First-principles data

Within MS2, chalcopyrite cadmium germanium arsenide (space group I-42d, No. 122) is found to have a volume per atom of 24.8 Å³/atom.